{"formula": "RbI2O5F", "sg": "#7", "xc": "r²SCAN+rVV10", "total magnetic moment per atom [μB per atom]": 0.00}
{"formula": "BiGa(PO4)2", "sg": "C2", "xc": "G0W0@r²SCAN (with r²SCAN's spin-orbit coupling added)", "theoretical G0W0+SOC direct band gap [eV]": 6.77, "theoretical Eg,dir − Eg (G0W0+SOC) [eV]": 0.02}
{"formula": "HfNb2Cd", "sg": "Cmm2", "xc": "r²SCAN+rVV10", "E_form [eV atom⁻¹]": 0.05}
{"formula": "LiF", "sg": "#194", "xc": "DFT-r2SCAN", "total (electronic + ionic) dielectric constant": 6.0, "experiment": "LiF (Fm-3m): static permittivity 9 (298 K)"}
{"formula": "Ac3Ir", "sg": "#164", "xc": "DFT-r2SCAN", "lowest intraband plasma frequency over all polarization directions [eV]": 2.66, "plasma frequency maximized over polarization directions [eV]": 2.67, "rms electron velocity at the Fermi level [10⁵ m/s]": 3.50, "ρ0λ [10⁻¹⁶ Ω m²]": 26.3, "resistivity × electron MFP, best axis [10⁻¹⁶ Ω m²]": 24.7, "resistivity–mean free path product along the least favorable axis [10⁻¹⁶ Ω m²]": 27.1}
{"formula": "LiIr2Si", "sg": "#225", "xc": "DFT-r2SCAN", "electron–phonon coupling constant times mean square phonon energy in r2SCAN [meV²]": 131, "Allen–Dynes logarithmic average frequency [meV]": 20.9}
{"formula": "La3Os", "sg": "#63", "xc": "DFT-r2SCAN", "E_form [eV atom⁻¹]": -0.13}
{"formula": "tetragonal YOCl", "sg": "#129", "xc": "DFT-HSE06", "theoretical energy gap [eV]": 6.58}